Calculated properties

- hydroxyl-terminated α-Al2O3(0001) (15.3 μ-OH/nm²), loss peak (mostly the O-H stretch of OH bonded to two Al; the higher in wavenumber of 2 such) in the infrared difference spectrum (after less before, reacting groups only, field normal to the surface, 20 cm-1 line width) of the step O-H* + SiMe3(NMe2) → O-SiMe3* + HNMe2, in-plane cell area of 1.4 nm²: r²SCAN+rVV10 (remark: not checked against measurements; the product may have lower forms) decrease in IR intensity per cell (single-line equivalent, matched by peak height) 3.8 km/mol
- amorphous SiO2 with a surface OH density of 4.1 nm⁻², loss peak (mostly the O-H stretch of OH bonded to Si; the lower in wavenumber of 2 such) in the infrared difference spectrum (after less before, reacting groups only, field normal to the surface, 20 cm-1 line width) of the step O-H* + Si2Cl6 → O-Si(SiCl3)Cl2* + HCl (SiCl3 = trichlorosilyl), in-plane cell area of 1.5 nm²: r²SCAN+rVV10 (remark: not checked against measurements; one small patch, and a learned potential made the glass; the product may have lower forms) decrease in IR intensity per cell (single-line equivalent, matched by peak height) 5.3 km/mol
- Si(100)-(2×1), with one NH2 and one H on each dimer, and every NH2 on the same side of the row, loss peak (mostly the scissor of NH2 bonded to Si) in the infrared difference spectrum (after less before, reacting groups only, field normal to the surface, 20 cm-1 line width) of the step N-H* + SiMe3(NMe2) → N-SiMe3* + HNMe2, 1.2 nm² cell: r²SCAN+rVV10 (remark: not checked against measurements; this method's intensities are noisy on Si and Ge, and weak ones by twofold or more; the product may have lower forms) decrease in IR intensity per cell (single-line equivalent, matched by peak height) 32 km/mol